Calculated properties

Calculations on Tl3NSe2S [Cm] with DFT (PBEsol) (remark: doubtful: it includes the strain energy of another functional's geometry) yield an alloy formation enthalpy from the R3m parent compounds Tl3NSe3 and Tl3NS3 of -2.298 meV per atom.